C2Hf3N (Immm) (spin-orbit: if heavy) was studied in Ziman's formula (on r²SCAN's electron-phonon coupling, with PBEsol's spin-orbit correction), where its rise of the phonon-limited resistivity with temperature at 300 K in r2SCAN, with any correction for spin-orbit coupling equals 0.478 % per K.